First-principles data

hybrid DFT (HSE06) run on a C vacancy near the interface of SiO2 on 4H-SiC(1-100), 5.6 Å into the 4H-SiC from interface 2, at a site bonded to 4 Si (remark: one site in one model) finished: total spin moment in charge state 0 = 0.00 Bohr magnetons, shortest Si–Si internuclear distance across the vacancy with defect charge q = 0 = 2.70 Å